First-principles data

* PbMg15Zn8Se16S8 (P1): r2SCANh magnetic moment 0.00 μB per atom
* Hf$_{15}$Ti$_{16}$MnAl$_{16}$ (No. 164): r²SCAN magnetic moment 0.00 μB per atom
* FeV$_2$Se$_5$ (No. 63): r2SCAN+rVV10 (remark: the magnetic order is undecided) magnetic moment 0.00 μB per atom
* TaNiAl (No. 38): r²SCAN (remark: the magnetic order is undecided) magnetic moment 0.00 μB per atom